compound & symmetry & case & functional & remark & result \\
\hline
Np2Pd2In & P4/mbm & (100) surface, 3.8 Å film & LDA & not the ground state; doubtful & density of states within about 0.2 eV of the Fermi level 3.876 states/eV per atom \\
LaN2 & C2/c & - & r2SCAN-L & - & density of states within about 0.2 eV of the Fermi level 0.549 states/eV per atom \\
Ag3Sn & I4/mmm & (100) surface, 8.4 Å film & r2SCAN+D3(BJ)-ATM & doubtful: the k-mesh, or the interpolation on it, may be too coarse & density of states within about 0.2 eV of the Fermi level 0.411 states/eV per atom \\
PdAu2(11-20) surface & R-3m & 5.7 Å film & PBEsol & - & density of states within about 0.2 eV of the Fermi level 0.583 states/eV per atom \\
PtCu3(0001) surface & P63/mmc & 4.2 Å film & BLYP & doubtful & density of states within about 0.2 eV of the Fermi level 0.425 states/eV per atom \\
B19′ NiTi & - & - & HSE06 & - & density of states within about 0.2 eV of the Fermi level 0.292 states/eV per atom; mean Fermi velocity 4.086 10⁵ m/s \\
Ba4Au3(10-11) surface & R-3m & 9.4 Å film & r2SCAN & - & density of states within about 0.2 eV of the Fermi level 0.938 states/eV per atom \\
BaZn2AlGe(100) surface & I4mm & 8.9 Å film & HSE06 & - & density of states within about 0.2 eV of the Fermi level 0.409 states/eV per atom \\
Ca2Pd3Sb(10-10) surface & P63/mmc & 14.5 Å film & r2SCAN+SOC & - & density of states within about 0.2 eV of the Fermi level 0.490 states/eV per atom \\
SrCu4Sn2(101) surface & I4/mcm & 8.4 Å film & HSE06 & - & density of states within about 0.2 eV of the Fermi level 0.303 states/eV per atom \\
Sc2GaSn3 & - & (001)-oriented film, about 8 Å thick (on the ordered crystal's own axes), with Al for the outermost Sn & PBEsol & doubtful & density of states within about 0.2 eV of the Fermi level 1.125 states/eV per atom \\
WAl(111) surface & Fd-3m & 10.8 Å film & r2SCAN+rVV10 & - & density of states within about 0.2 eV of the Fermi level 0.463 states/eV per atom \\